First-principles data

PBEsol (partly with r2SCAN force constants) + T-matrix and Boltzmann transport gives a substitutional Mo dopant (Mo_{C}) in C (Fd-3m, no. 227) (charge state 0, 2 unpaired spins) (remark: the same calculation in r2SCAN missed its lab check; leaves out scattering by the defect's spin or reorientation; from a small supercell, whose images affect the defect strongly) a threshold defect concentration (10% decrease in lattice thermal conductivity κ_lat, 300 K) of 1.3e+18 cm⁻³ and a threshold defect concentration (50% decrease in lattice thermal conductivity κ_lat, 300 K) of 1.8e+19 cm⁻³.
r2SCAN + T-matrix and Boltzmann transport gives Gd on Ga's site in zinc-blende GaAs (F-43m) (neutral) (remark: this method missed its lab check) a threshold defect concentration (10% decrease in lattice thermal conductivity κ_lat, 300 K) of 2.7e+18 cm⁻³ and a threshold defect concentration (50% decrease in lattice thermal conductivity κ_lat, 300 K) of 7.4e+19 cm⁻³.
PBEsol (partly with r2SCAN force constants) + T-matrix and Boltzmann transport predicts that a Cl substitutional on As (Cl_{As}) in InAs (indium arsenide) (charge state +2, free-carrier scattering neglected) (remark: the same calculation in r2SCAN missed its lab check on dopants that give free carriers; the defect's scattering is probably a little low; the host's gap nearly or wholly closes in this functional) has a threshold defect concentration (10% decrease in lattice thermal conductivity κ_lat, 300 K) of 5.6e+18 cm⁻³ and a threshold defect concentration (50% decrease in lattice thermal conductivity κ_lat, 300 K) of 1e+20 cm⁻³.
r2SCAN + T-matrix and Boltzmann transport predicts that the Li interstitial (Li_{i}) in monoclinic HfO2 (P2_1/c, no. 14) (q = +1, without phonon-carrier scattering, orientational average) (remark: this method missed its lab check on dopants that give free carriers; the defect's scattering is probably a little low; the host's anharmonic force constants fit less well than usual) has a threshold defect concentration (10% decrease in lattice thermal conductivity κ_lat, 300 K) of 1.2e+20 cm⁻³.
HSE06 (partly with r2SCAN force constants) + T-matrix and Boltzmann transport gives a P substitutional on Sb (P_{Sb}) in AlSb (aluminum antimonide) (charge state q = 0) (remark: the same calculation in r2SCAN missed its lab check) a threshold defect concentration (10% decrease in lattice thermal conductivity κ_lat, 300 K) of 4.4e+18 cm⁻³ and a threshold defect concentration (50% decrease in lattice thermal conductivity κ_lat, 300 K) of 8.9e+19 cm⁻³.
PBEsol (partly with r2SCAN force constants) + T-matrix and Boltzmann transport gives Bi on Si's site in 3C-SiC (F-43m) (charge +1, no free-carrier scattering) (remark: the same calculation in r2SCAN missed its lab check on dopants that give free carriers; the defect's scattering is probably a little low; from a small supercell, whose images affect the defect strongly) a threshold defect concentration (10% decrease in lattice thermal conductivity κ_lat, 300 K) of 1.4e+18 cm⁻³ and a threshold defect concentration (50% decrease in lattice thermal conductivity κ_lat, 300 K) of 3.7e+19 cm⁻³.
PBEsol (partly with r2SCAN force constants) + T-matrix and Boltzmann transport predicts that a Si substitutional on P (Si_{P}) in zinc blende BP (F-43m, no. 216) (charge state -1, free-carrier scattering neglected) (remark: the same calculation in r2SCAN missed its lab check on dopants that give free carriers; the change in the bonds probably reaches beyond the atoms calculated) has a threshold defect concentration (10% decrease in lattice thermal conductivity κ_lat, 300 K) of 1.4e+20 cm⁻³.
HSE06 (partly with r2SCAN force constants) + T-matrix and Boltzmann transport predicts that Gd on Al's site in alpha-Al2O3 (R-3c) (neutral, averaged over directions) (remark: the same calculation in r2SCAN missed its lab check; may not be converged in the phonon mesh) has a threshold defect concentration (10% decrease in lattice thermal conductivity κ_lat, 300 K) of 1.3e+19 cm⁻³ and a threshold defect concentration (50% decrease in lattice thermal conductivity κ_lat, 300 K) of 2.3e+20 cm⁻³.